| formula | symmetry | functional | reflectivity at 450 nm [%] | reflectivity at 550 nm [%] | reflectivity at 633 nm [%] | reflectivity at 650 nm [%] |
|---|---|---|---|---|---|---|
| Mg3Cr3O8 | R-3m | r2SCAN+U | 13 | 11 | 11 | 11 |
| tetragonal Ba₂PdGa₃Ge₄ | P4̄m2 | r2SCAN meta-GGA | 51 | 52 | 58 | 59 |
| orthorhombic MoPt₂GeSi₂ | Pmc2₁ | r2SCAN meta-GGA | 46 | 46 | 47 | 47 |
| orthorhombic Mg₆Pt₂Ga | Immm | r2SCAN meta-GGA | 69 | 76 | 76 | 76 |
| hexagonal MgMoB₄ | P6/mmm | r2SCAN meta-GGA | 45 | 46 | 51 | 54 |
| orthorhombic TiPt₂Zn₂Ga | Pmc2₁ | r2SCAN meta-GGA | 54 | 53 | 51 | 52 |
| orthorhombic Sr₃Cu₄Zn₄ | Immm | r2SCAN meta-GGA | 65 | 69 | 72 | 73 |
| Mg5PdAl | P4/mmm | r2SCAN meta-GGA | 79 | 75 | 75 | 75 |